Simulation summary

When the strontium bismuth oxide Sr₇Bi₃O₂ (I4/mmm) is calculated with r²SCAN+rVV10, the bulk modulus is 40 GPa.
We ran r²SCAN on GdTeBr (Pmmn) and found that its bulk modulus is 16 GPa.
When K₄OBr₂ (I4/mmm) is calculated with r²SCAN+rVV10, the bulk modulus is 20 GPa.
When Sc₃AsTe (P2₁/m) is calculated with r²SCAN+rVV10, the bulk modulus is 77 GPa.
We ran r²SCAN on the iron zirconium oxide Fe₃ZrO₈ (Immm) and found that its bulk modulus is 158 GPa.
We ran r²SCAN+rVV10 on K2Dy4Cu4S9 (C2/m) and found that its bulk modulus is 65 GPa.
When the yttrium copper molybdenum oxide Y₂₄Cu₇MoO₄₈ (P1) is calculated with r²SCAN+U, the bulk modulus is 150 GPa.
We ran r²SCAN on Pd3Bi2As (Cmc21) and found that its bulk modulus is 104 GPa.
We ran r²SCAN on the zirconium titanium germanide ZrTi₂Ge (Cmcm) and found that its bulk modulus is 126 GPa.
When the strontium molybdenum oxide Sr₂MoO₅ (P1) is calculated with r²SCAN+U, the bulk modulus is 58 GPa.
When the barium gadolinium selenide BaGd₂Se₆ (Immm) is calculated with r²SCAN, the bulk modulus is 46 GPa.
When intermetallic HfVGa (I4/mmm) is calculated with r²SCAN+rVV10, the bulk modulus is 128 GPa.
When LiAg3In (P21/m) is calculated with r²SCAN, the bulk modulus is 75 GPa.
We ran r²SCAN+rVV10 on P₄S₇ (P2₁/c) and found that its bulk modulus is 12 GPa.
We ran r²SCAN+rVV10 on VOCl (Pmmn) and found that its bulk modulus is 44 GPa.
We ran r²SCAN+rVV10 on layered LiMoO₂ (R-3m) and found that its bulk modulus is 186 GPa.
When ordered ScTe₀.₅Se₀.₅ (R3m) is calculated with r²SCAN, the bulk modulus is 78 GPa.
We ran r²SCAN+rVV10 on Sr₈As₅I (I-4) and found that its bulk modulus is 38 GPa.
When Nb2Se (P4/nmm) is calculated with r²SCAN+rVV10, the bulk modulus is 83 GPa.
When the nickel thorium sulfide NiTh₄S₃ (I4/mmm) is calculated with r²SCAN+rVV10, the bulk modulus is 113 GPa.
When Y3SnN2 (P63/mmc) is calculated with r²SCAN, the bulk modulus is 116 GPa.
We ran r²SCAN on the niobium vanadium carbide NbV₂C₂ (R-3m) and found that its bulk modulus is 243 GPa.
When the hafnium niobium oxide Hf₃NbO (Pm-3m) is calculated with r²SCAN+rVV10, the bulk modulus is 166 GPa.
We ran r²SCAN+rVV10 on Dy2CdS4 (Fd-3m) and found that its bulk modulus is 72 GPa.
We ran r²SCAN on intermetallic Nb₅Bi (Cmmm) and found that its bulk modulus is 165 GPa.
We ran r²SCAN+rVV10 on CaPb2 (C2/m) and found that its bulk modulus is 42 GPa.
As measured, Zr3Al3C5 (P63/mmc) has a bulk modulus of 202 GPa (ceramic). When the zirconium aluminum carbide Zr₃Al₃C₅ (P6₃/mmc) is calculated with LDA, the bulk modulus is 215 GPa.
When the zirconium cobalt nitride Zr₃CoN (Cmcm) is calculated with r²SCAN, the bulk modulus is 159 GPa.
When alpha-Ta₅Si₃ is calculated with PBEsol, the bulk modulus is 224 GPa.
We ran r²SCAN on the zinc iron tantalum oxide Zn₇FeTa₈O₂₈ (P1) and found that its bulk modulus is 131 GPa.
We ran r²SCAN+U on the lutetium copper niobium oxide Lu₂₄Cu₇NbO₄₈ (P1) and found that its bulk modulus is 158 GPa.
We ran r²SCAN on ordered Sr₀.₂Ca₀.₈O (C2/m) and found that its bulk modulus is 110 GPa.